Calculated properties

- ZnEt2 adsorbed on fluorinated rutile GeO2(110), with 5.6 terminal F and 5.6 bridging F per nm², intact molecule, surface coverage 0.93 nm^-2: r2SCAN+rVV10 (remark: the gap nearly closes, so it's sensitive to the cell and method) shortest bond from adsorbate Zn to surface F 2.03 Å, largest change in Zn-C bond length on adsorption 0.100 Å, largest change in C-C bond length on adsorption -0.031 Å